[DFT (r2SCAN)] La₂Te₄O₁₁ (space group C2/c): root-mean-square displacement of La along one axis at 298 K = 0.088 Å, root-mean-square displacement of Te along one axis at 298 K = 0.094 Å, root-mean-square displacement of O along one axis at 298 K = 0.115 Å
[r2SCAN+rVV10 and r2SCAN] Bi2SeS2 (space group Immm): wavenumber ν̃ of the most intense IR line = 68 cm^-1, integrated IR intensity (strongest peak) = 2894 km/mol, total infrared absorption intensity = 6119 km/mol, highest longitudinal-optic (LO) polar mode frequency = 263 cm^-1
[DFT (r2SCAN)] CuBe₂GaSe₄ (space group I-42m): theoretical band gap = 2.00 eV
[r2SCAN + SOC] NaInW₂O₈ (space group P2/c), holes: Seebeck coefficient at 600 K and a carrier concentration of 1e+18 cm⁻³ = 789 uV/K, Seebeck coefficient at 600 K and a carrier concentration of 1e+19 cm⁻³ = 591 uV/K, Seebeck coefficient at 600 K and a carrier concentration of 1e+20 cm⁻³ = 393 uV/K, Seebeck coefficient at 600 K and a carrier concentration of 1e+21 cm⁻³ = 197 uV/K
[r2SCAN+U] Ba2FeSbO6 (space group Fm-3m): magnetic moment per atom = 0.00 Bohr magnetons per atom
[r2SCAN + SOC] TbSb (space group Fm-3m) (remark: The undoped crystal's own electrons and holes change the coefficient by 10 μV/K or more up to 10²¹ per cm³ at 300 K, up to 10²¹ at 600 K and up to 10²¹ at 900 K, and the second set's often at heavier doping and lower temperature too. Those values, of which some even have their sign reversed, hang on the overlap, and on giving electrons and holes the same relaxation time. r2SCAN can close a real gap. In the DFT code and without spin-orbit coupling, HSE06 gives these bands no gap): undoped thermopower S at 300 K with relaxation time inversely proportional to the DOS = -4 uV/K, undoped thermopower S at 600 K with relaxation time inversely proportional to the DOS = -6 uV/K, undoped thermopower S at 900 K with relaxation time inversely proportional to the DOS = -8 uV/K
[DFT (r2SCAN)] Ge₃P₄ (space group P-43m) (remark: signs depend on the cell's orientation): piezoelectric charge coefficient d14 = 4.6 pC/N
[DFT (r2SCAN)] Ti₂Pt₂InSb (space group I-42d) (remark: signs depend on the cell's orientation): piezoelectric constant e14 = 0.51 C/m2, piezoelectric constant e36 = 0.53 C/m2